Computed values

PBEsol predicts that Mo2V5 [I4/mmm] (remark: without LO-TO splitting) has a highest optical phonon frequency at Γ of 293 1/cm.

PET-OMat-S (machine-learned potential) gives Zn2PdY3 [P4/mmm] a volume of 22.4 Å3/atom.